Computed values

GaN, N-In pair (N(i)–In(Ga)), total spin moment of 1 μB in the +2 charge state and 2 μB in the +1 charge state by r2SCAN + one-dimensional multiphonon theory with HSE06 coupling (remark: the pair isn't bound at some charges; one charge would lose its carrier to a band; other routes probably dominate; such values missed their lab check badly, and real capture can be far faster) -> electron-capture cross section of the +2 charge state at room temperature, direct multiphonon process 8.2e-22 cm²
a-SiO2 functionalized with OH at 4.1 groups/nm², C atom (in C4H12N2Zr; bonded to 3 H and N; one of 4 alike) of the adsorbed product of the step O-H* + O-Zr(NMe2)3* → (O)2Zr(NMe2)2* + HNMe2 (earlier: Zr(NMe2)4 binds at O-H and loses NMe2 as HNMe2), adsorbate coverage of 0.69 per nm² by HSE06 ΔSCF on r2SCAN+rVV10 geometries (remark: not checked against measurements; one small patch, and a learned potential made the glass; the surface is metastable, as it has a lower form; the product may have lower forms) -> C 1s XPS binding-energy shift referenced to the 8-atom mean for C bonded to 3 H and N in gaseous Zr[N(CH3)2]4 0.27 eV
hydroxylated α-Al2O3(0001) surface bearing 15.3 bridging OH per nm², reaction O-H* + O-Ta(NtBu)(NEt2)2* → (O)2Ta(NtBu)(NEt2)* + HNEt2 (later ligand exchange; following O-H* + Ta(NtBu)(NEt2)3 → O-Ta(NtBu)(NEt2)2* + HNEt2; the grafted Ta is bonded to one O and two OH of the surface), 1.37 nm² supercell by HSE06-D3(BJ)//r2SCAN+rVV10 (remark: r2SCAN+rVV10 missed its lab check on barriers; the path ends above the lowest product, and the step's own rise may be far lower) -> overall kinetic barrier (largest E_later − E_earlier over all pairs of states, counting desorption) 1.88 eV
anatase (TiO2), Fe incorporated on the Ti sublattice (FeTi), total spin moment of 4 μB in the 0 charge state and 5 μB in the -1 charge state by HISS (remark: the host also self-traps holes; from an extrapolated curve; such barriers missed their lab check, and real ones can be far lower) -> classical hole capture barrier at charge -1 from the configuration coordinate diagram 0.00 eV
amorphous Al2O3 on amorphous SiO2, O atom (bonded to 3 Al at 1.78 to 1.80 Å; 2.3 Å from the defect's centre; 2.8 Å into the amorphous Al2O3 from the interface) at an O vacancy (charge +1; spin moment 1 μB; 2.6 Å into the amorphous Al2O3 from the interface) in a stack by DFT-HSE06 (remark: one small model of the interface) -> O IAO charge (ground state) -0.89 e
SiGe (F-43m) with V replacing 3.12% of the Si atoms (7.3×10²⁰ cm⁻³), chemically ordered alloy, periodic neutral impurities, r2SCAN lattice of the undoped host, spin-orbit coupling neglected by LAK on r2SCAN geometries (remark: not checked against measurements) -> distance of E_F below the VB edge 0.178 eV, depth of the Fermi level below the CBM 1.372 eV
a-InZnO (In:Zn = 1:3), O atom (bonded to 1 In and 3 Zn; 3.49 Å from the defect) at an O vacancy holding one H (charge -1; as H on metal; the missing O was bonded to 1 In and 3 Zn; nearest metals Zn at 1.5 Å, Zn at 1.9 Å, In at 2.2 Å, Zn at 2.7 Å and Zn at 2.9 Å) by DFT-r2SCAN (remark: not checked against measurements; a learned potential made the glass; it may ionize in a larger cell; metals trap two of the electrons, and in HSE06 such forms are almost never as stable as charge +1; without the cell's charged background, about 0.2 eV higher per unit of positive charge; with the core hole its sign may differ) -> initial-state O 1s binding energy relative to the average for oxygen in the defect-free film -0.15 eV, O 1s BE shift (initial state only, same atom, defective minus pristine) -0.15 eV
Sn-alloyed polar Pca2₁ ZrO2 with Sn on 6.25% of cation sites, ε = 0% (biaxial), (001) film, Zr30Sn2O64 SQS supercell, uniform P reversal, spacer and polar layers trading places by r2SCAN+rVV10 -> volume per cation at the transition state 33.99 Å^3, theoretical energy band gap (at the transition state) 4.48 eV